{"formula": "additional Cl atom in a-W₂N", "case": "one amorphous cell, energetically most favourable site, W 2.33 Å, W 2.43 Å, W 2.54 Å, W 2.54 Å, W 2.55 Å nearby, zero-point energy excluded", "xc": "PBEsol on rescaled r²SCAN geometries", "remark": "not checked against measurements; the glass itself settled at a site, which makes this unsure; a cell of the glass isn't fully settled; a most stable site has a host atom moved to another place, and a lower one may have been missed; a learned potential made the glass", "solution energy Es per dissolved atom at the energetically preferred site, from Cl₂ gas [eV]": -0.04}
{"formula": "amorphous In-Ga-Zn oxide (In:Ga:Zn = 1:2:1)", "case": "O atom (neighbours Ga at 1.80 Å (which has 4 O), Zn at 1.90 Å (4 O), Zn at 1.93 Å (4 O)), defect-free, quenched sample 6, 1 eV broadening, energy scale calibrated to ZnO's measured peak", "xc": "r²SCAN with half a core hole", "remark": "such values missed their lab check; a learned potential made the glass", "X-ray absorption onset E_onset at the O K edge (0.25 Mb criterion) [eV]": 532.67, "center of gravity of the O K-edge absorption from 528 to 548 eV [eV]": 538.95, "X-ray absorption peak energy Ep (O K edge, 1st of 2 peaks) [eV]": 535.1, "O K-edge absorption peak energy (2nd of 2 peaks) [eV]": 538.3}